We ran r2SCAN meta-GGA on Sr2GeO4 (I4/mmm) and found that its atomic volume is 13.0 Å³ per atom.
We ran HSE06 hybrid DFT on K3InAs2 (Ibam) and found that its computed Eg is 1.29 eV.
We ran HSE06 under pressure (with r²SCAN's cells and pressures) on Rb4K2CdP2Te (R-3m) and found that its HSE06 volume deformation potential of the minimum direct band gap is -2.77 eV.
We ran r²SCAN+rVV10 on CoNi2Zn2P2S2 (Amm2) and found that its computed Eg is 0.00 eV.
When ZrRu2O5 (P21/c) is calculated with r2SCAN meta-GGA, the atomic volume is 11.2 Å³ per atom.
We ran r²SCAN+rVV10 on CuFe2GeC2O4F12 (C2/c) (remark: the magnetic order is undecided) and found that its maximum local magnetic moment is 3.99 Bohr magnetons, its saturation magnetization is 0.04 T and its min(E_non-FM) − EFM is -78 meV per magnetic atom.
We ran r²SCAN+DMFT at 600 K on pyrochlore Lu2V2O7 (Fd-3m) (double counting: following, bands: r2scan, kelvin: 600) and found that its relative spectral weight of the magnetic ions at the poorer edge of that gap is 85 %.
We ran r²SCAN+rVV10 on Bi2IrSe5 (P-3m1) and found that its heat of formation is -0.24 eV/atom.
When Y6Fe3Ni (P-6m2) (double counting: fixed, bands: pbesol, kelvin: 600) is calculated with PBEsol+DMFT at 600 K with a fixed double counting, paramagnetic, the DMFT spectral gap in the paramagnetic state is 0.0 eV, the correlation-induced mass enhancement calculated with DMFT is 1.60, the DMFT electronic specific heat coefficient per formula unit is 87.3 mJ/(mol K²), the DMFT long-time local moment along one axis in the paramagnetic state, maximum over sites is 1.30 Bohr magnetons and the largest DMFT instantaneous on-site magnetic moment (z component) is 2.10 Bohr magnetons.
We ran r²SCAN+rVV10 on Na3AcBi2Se6 (C2/m) and found that its compression modulus is 38 GPa.
When Ti2W3C3 (R-3m) is calculated with r2SCAN meta-GGA, the heat of formation is -0.43 eV/atom.
We ran the RPA on a reaction (on r²SCAN's orbitals) on PdPtZn2 (I4/mmm) (reaction: release_Zn) and found that its ΔE_rxn (RPA) for loss of Zn(s) is 1.10 eV per Zn atom.
We ran r2SCAN meta-GGA on Co2In2Si3 (R-3m) and found that its heat of formation is -0.26 eV/atom.
When HfTa2W4 (R-3m) is calculated with r2SCAN meta-GGA, the heat of formation is -0.06 eV/atom.
When Li2MgNiO4 (I4/mmm) is calculated with r2SCAN meta-GGA, the heat of formation is -1.81 eV/atom.
We ran r2SCAN meta-GGA on Y2ZnRuO6 (Pmmm) and found that its D_calc is 6.09 g cm⁻³, its E_compound − E_competing phases is 236 meV per atom and its cohesive energy per atom is 5.72 eV/atom.
We ran r²SCAN+U on ZnNi2O4 (I41/amd) (remark: not an altermagnet, but too close in energy to one to be ranked) and found that its current spin polarization along the optimal direction is 0.00 %, its maximum altermagnetic spin splitting is 0.00 eV and its avg. altermagnetic splitting ΔE_avg is 0.000 eV.
We ran r2SCAN meta-GGA on MoFe3Au3ZnSn (P3m1) and found that its atomic volume is 15.6 Å³ per atom.
When Ti2SiN4 (P21/c) is calculated with r²SCAN+rVV10, the magnetic moment is 0.00 μB/atom.
When Tl2MoSe4 (C2) is calculated with r2SCAN meta-GGA, the heat of formation is -0.52 eV/atom.
When Zn3CoO4 (P3m1) is calculated with r²SCANh, the magnetic moment is 0.00 μB/atom.
We ran r2SCAN meta-GGA on Mn5GaN2 (Cmcm) and found that its E_AFM − EFM at the same geometry is -147.0 meV per magnetic atom, its Δ(E_↑↓ − E_↑↑) per 1% increase in cell volume is -6.97 meV per magnetic atom and its FM/AFM ratio of local magnetic moment magnitudes is 0.94.
When KMn2AsTe (I4mm) (double counting: following, kelvin: 600) is calculated with r²SCAN+DMFT at 600 K, the smaller of the magnetic-ion shares of the valence and conduction band edge states in DMFT, taken as 0 when no gap exists or a wide band sets it is 24 %.
We ran r²SCAN+rVV10 on CuIn3Sb2Te2 (P-4m2) and found that its compression modulus is 49 GPa.